CaNb$_2$O$_6$ (space group P$\bar{3}$1m) was studied in r²SCAN, where its G equals 52.1 GPa, its E-modulus equals 136 GPa, its Poisson's ratio σ equals 0.30, its density ρ equals 4.48 g/cc, its bulk modulus equals 96.4 GPa and its universal elastic anisotropy index equals 1.2. In the lab, CaNb2O6 (Pbcn) shows a density of 4.72 g/cm³.

Within r²SCAN+rVV10, CsK$_2$Cu$_3$As$_2$ (space group R$\bar{3}$m) is found to have a G of 15.8 GPa, an E-modulus of 40.2 GPa, a Poisson's ratio σ of 0.27, a density ρ of 4.53 g/cc, a bulk modulus of 28.9 GPa and a universal elastic anisotropy index of 1.0.

HfTiB$_3$ (space group Cmcm) was studied in r²SCAN, where its G equals 195 GPa, its E-modulus equals 452 GPa, its Poisson's ratio σ equals 0.16, its density ρ equals 8.36 g/cc, its bulk modulus equals 220 GPa and its universal elastic anisotropy index equals 0.29.

RhPdAs (space group P4/nmm) was studied in r²SCAN, where its G equals 43.2 GPa, its E-modulus equals 119 GPa, its Poisson's ratio σ equals 0.38, its density ρ equals 10.1 g/cc, its bulk modulus equals 165 GPa and its universal elastic anisotropy index equals 1.9.

Within r²SCAN, Al$_4$GeS$_4$ (space group Pa$\bar{3}$) is found to have a G of 33.4 GPa, an E-modulus of 79.4 GPa, a Poisson's ratio σ of 0.19, a density ρ of 2.68 g/cc, a bulk modulus of 42.5 GPa and a universal elastic anisotropy index of 0.13.

Within r²SCAN, Sr$_2$CoN$_2$ (space group I4/mmm) is found to have a G of 41.8 GPa, an E-modulus of 106 GPa, a Poisson's ratio σ of 0.27, a density ρ of 4.70 g/cc, a bulk modulus of 74.6 GPa and a universal elastic anisotropy index of 0.38.

Within r²SCAN, Sc$_3$MgIr$_4$ (space group R$\bar{3}$m) is found to have a G of 81.5 GPa, an E-modulus of 211 GPa, a Poisson's ratio σ of 0.30, a density ρ of 12 g/cc, a bulk modulus of 173 GPa and a universal elastic anisotropy index of 0.06.

Within r²SCAN+rVV10, Sc(NH$_3$)Cl$_3$ (space group P$\bar{1}$) is found to have a G of 6.7 GPa, an E-modulus of 17.7 GPa, a Poisson's ratio σ of 0.32, a density ρ of 2.11 g/cc, a bulk modulus of 15.8 GPa and a universal elastic anisotropy index of 3.3.